ordered Hf0.5Zr0.5O2 (space group Pc), rhodium replacing hafnium, polar orthorhombic phase, Hf and Zr in alternate (001) planes, charge 0, spin 1/2, about C1 symmetry, nucleus: Rh with 6 O at 1.94 to 2.09 Å, part of the defect and with the most spin
functional: HSE06 hybrid DFT
remark: transition-metal guests' couplings missed their lab check; the orbital term is left out, and may be large
rhodium-103 principal hyperfine constant smallest in magnitude: 13.8 MHz
¹⁰³Rh principal hyperfine coupling of intermediate magnitude: 23.8 MHz
principal component of the ¹⁰³Rh A tensor largest in absolute value: 89.5 MHz
core-polarisation contribution to the isotropic ¹⁰³Rh hyperfine constant: 14.5 MHz